compound	case	functional	remark	E_B(Zr 3d5/2) (adsorbate-free surface E_vac = 0, calibrated to one experimental line) [eV]
OH-terminated m-ZrO2(-111) (4.5 bridging OH nm⁻²)	surface Zr atom (bonded to 7 O, and to O of the adsorbate; 1.7 Å below the adsorbate-free surface's top heavy atom) beside intact adsorbed Si(nPr)(OMe)3, surface coverage 0.75 nm⁻²	r2SCAN ΔSCF on r2SCAN+rVV10 geometries	its lab check passed, but had no case like this; its calibration, in a metal, may not carry over; a bond of the surface opens; less sure for a transition metal in a compound	186.43